Compound	Symmetry	Theory	Remark	Elastic stiffness c11 [GPa]	Elastic stiffness c12 [GPa]	Elastic stiffness c13 [GPa]	Elastic stiffness c33 [GPa]	Elastic stiffness c44 [GPa]
Mg3PbO4	I4mm	SevenNet-l3i5+D3(BJ) (machine-learned potential)	doubtful: the cell is unstable against strain in DFT	227.2	11.81	3.64	13.74	-0.90
Hf3P2S3	P-62m	PET-OMAD-S (machine-learned potential)	doubtful: the cell is unstable against strain in DFT	245.3	109.1	36.60	147.3	-571.0